InGaZnO4 quenched into the amorphous state at 270 K ps⁻¹, Zn atom (bonded to 4 O; 3.85 Å from the defect) at interstitial H (charge -1; as H on metal; nearest metals Ga at 1.6 Å, Ga at 2.0 Å, In at 2.6 Å, Zn at 3.5 Å and Zn at 3.5 Å) by HSE06 on r2SCAN geometries (remark: such values missed their lab check; a learned potential made the glass; usually not the lowest form at this charge) → ⁶⁷Zn NQCC (C_Q) 19.1 MHz